When the reaction MoI4(g) + 6 Si2Cl6(g) → MoSi2(s) + 6 SiCl4(g) + 4 SiCl3I(g), per MoI4 consumed is calculated with rev-vdW-DF2 (remark: this method missed its lab check, putting depositions too far uphill), the electronic reaction energy ΔE_r is -3.32 eV, the ΔG_rxn (200 °C, each gas at 1 bar) is -4.97 eV, the ΔG_rxn (300 °C, each gas at 1 bar) is -5.27 eV and the ΔG_rxn (400 °C, each gas at 1 bar) is -5.55 eV.
When an O atom (bonded to 3 Ga; 3.74 Å from the defect) at interstitial H (charge -1; as a hydroxyl; nearest metals Zn at 2.3 Å, Ga at 2.4 Å, Zn at 2.9 Å, Ga at 2.9 Å and Ga at 3.1 Å) in Ga-Zn-O in the amorphous phase (Ga:Zn at. ratio 2:1) is calculated with HSE06 on r2SCAN geometries (remark: such values missed their lab check; a learned potential made the glass; metals trap two of the electrons; includes a lasting rearrangement of the glass), the ¹⁷O quadrupolar coupling constant C_Q is 5.49 MHz.
We ran r2SCAN+rVV10 on a Si dangling bond (backed by three Si) near the interface of SiO2 on Si(001) (model 3) (0.8 Å into the Si from interface 2, total charge 0, reaction: Si• + HF → Si-F + H) (remark: one path at one site in one model; the released atom ends up bonded, not free; the products have a lower arrangement; not checked against measurements) and found that its formation energy of the final state from the neutral dangling bond and gas-phase HF is -0.62 eV.
We ran r2SCAN on r2SCAN+rVV10 geometries on a C atom (in C11H24HfN3; bonded to 3 H and N; C-N 1.46 Å; one of 4 alike) of reacted HfCp(NMe2)3 (turned into C11H24HfN3 (with H from the slab, on Hf and O)) on hydroxylated monoclinic HfO2(001), with 7.6 bridging OH per nm² (coverage 0.95 per nm²) (remark: other products may be lower) and found that its initial-state Bader charge of C (no core hole) is 0.40 e, its net Bader charge of the core-ionized carbon atom, core-hole charge included is -0.76 e, its adsorbate's uptake of Bader electrons in response to core ionisation (overstates the charge transfer) is 0.12 and its spread of the C 1s initial-state shifts across like atoms (highest minus lowest) is 0.43 eV.
We ran RPBE//rev-vdW-DF2 on the reaction HCOOH* → HCO* + OH* on Ir(111) precovered with 1.2 (EtCp) per nm² (slab area 1.61 × 10⁻¹⁴ cm² per cell) (remark: any barrier to entering the layer is left out) and found that its transition-state energy relative to the gas-phase reactant is 0.71 eV.
We ran HSE06 on the point defect As_{Nb} in zeta-niobium pentoxide (atoms exchanged with reservoirs of the pure elements) (remark: a hybrid suits this metal reservoir poorly; not checked against measurements) and found that its formation energy at the VBM for charge state +2 is 4.00 eV.
When Ge-Si bond breaking by HF(aq) plus H3O⁺(aq) in SiGe modeled as a GeH(OH)2-SiH3 cluster (3 extra explicit H2O, [preassociated etchant] = 1 M, associative mechanism) is calculated with LC-ωPBE-D3(BJ)/SMD//B3LYP-D4 (remark: this method missed its lab check; the change with temperature is unreliable; ωB97M-V's barriers for Ge and SiGe are far above those from measured etch rates), the common logarithm of the transition-state theory (TST) rate per bond per second with 1 molar pre-associated etchant at 80 °C is -16.1.
When the ligand transfer F* + HCOOH → HCOO* + HF, which hands HCOO to a top Zr atom (originally bonded to 5 F and 3 O) on F-terminated m-ZrO2(-111) (18.0 F nm⁻²) (periodic surface cell, 1.33 nm² in area) is calculated with HSE06-D3(BJ)//r2SCAN+rVV10 (remark: r2SCAN+rVV10 missed its lab check on barriers; the product has a lower form; the starting site has a lower form; the surface is metastable, as it has a lower form), the effective barrier including desorption, defined as the largest rise from any state to a later state is 1.43 eV.
When the dissociation of an isolated GeCl3(NCO) molecule into GeCl2(NCO) and Cl⁻ upon capture of a free electron is calculated with CCSD(T)//ωB97X-D3(BJ) (remark: not checked against measurements), the thermochemical onset at 0 K is 0.39 eV.
When the reaction N-SiHCl2* + NH2 → N-SiHCl(NH2)* + Cl (ligand's substitution by a radical; following N-H* + SiHCl3 → N-SiHCl2* + HCl; the grafted Si is bonded to one NH of the surface) on β-Si3N4(0001) with 6.0 NH2 and 6.0 NH per nm² (1.50 nm² cell) is calculated with transition-state theory on rev-vdW-DF2//r2SCAN+rVV10 (remark: not checked against measurements; a barrierless path may exist; a higher saddle may lie on the way; a lower path may exist; the products lie above the transition state), the common logarithm of the barrier-crossing frequency per free site, in s⁻¹, from the gas at 1 Torr and 300 °C is 1.5 and the common logarithm of the barrier-crossing frequency per free site, in s⁻¹, from the gas at 1 Torr and 400 °C is 1.6.
We ran PBE0-D3(BJ)/SMD//B3LYP-D4 on the aqueous reaction between Si(OH)3(N(CH3)(SiH3)) and HF yielding SiH3(NHCH3) plus SiF(OH)3 (un-ionized molecules at 1 M in pure water, without explicit solvation) (remark: checked against only a few measurements; the continuum hydrates HF too weakly) and found that its free-energy change ΔG from reactants to products at 25 °C is -76.1 kJ mol⁻¹.
We ran r2SCAN on the point defect Zn_{In} in cubic indium oxide (In site with 6 O ligands, mean bond length 2.19 Å, net spin moment 1 μB when the charge is 0 and 0 μB when it is -1, metastable geometry at charge 0) (remark: the same atoms are lower as another defect; such barriers missed their lab check, and real ones can be far lower) and found that its height of the crossing point above the initial-state minimum in the configuration coordinate diagram, electron capture at q = 0 is 0.16 eV.